Computed values

When a neutral Ir vacancy in Sc5Ir3 (P63/mcm) (32-atom cell, Sc-rich) is calculated with HSE06 hybrid DFT (remark: doubtful: it includes the strain energy of another functional's geometry), the formation energy is -0.15 eV.